Computed values

the gas-phase reaction TiCl4 + cyclo[CH2SiH2CH2SiH2] → Ti(CH2SiH2CH2SiH2Cl)Cl3, second reactant: a molecular model of a carbosilane ring of two Si; surface modeled: a low-k organosilicate
functional: ωB97X-D3(BJ)
Ti-Cl distance (reacting bond in the first reactant): 2.16 Å
Ti-Cl Mayer bond order (reacting bond in the first reactant): 1.20
Hirshfeld charge on the Ti in the first reactant: 0.42 e
Si-C distance (reacting bond in the second reactant): 1.89 Å
Si-C Mayer bond order (reacting bond in the second reactant): 1.03
Hirshfeld charge on the Si at the reaction site in the second reactant: 0.34 e

gaseous TiClI⁻, quartet, anion of: chloroiodotitanium
functional: ωB97X-D3(BJ)
remark: a ground state's spin is unsure
Ti-Cl distance: 2.372 Å
Ti-I distance: 2.729 Å
Cl-Ti-I angle: 179 degrees

gaseous TiCl3(NCO)⁻, doublet, anion of: trichloro(isocyanato)titanium
functional: ωB97X-D3(BJ)
Ti-Cl distance (center to ligand): 2.282 Å
Ti-N distance: 1.976 Å
smallest Cl-Ti-Cl angle: 106 degrees
largest Cl-Ti-Cl angle: 113 degrees
smallest Cl-Ti-N angle: 104 degrees
largest Cl-Ti-N angle: 112 degrees

transition state of the gas-phase ligand exchange TiCpCl3 + Si2H6 → TiHCpCl2 + SiH3SiH2Cl, on the singlet potential energy surface
functional: ωB97X-D3(BJ)
Ti-Cl distance (breaking bond): 2.44 Å
Ti-Cl Mayer bond order (breaking bond): 0.64
Si-H distance (breaking bond): 1.64 Å
Si-H Mayer bond order (breaking bond): 0.43
Ti-H distance (forming bond): 1.75 Å
Ti-H Mayer bond order (forming bond): 0.47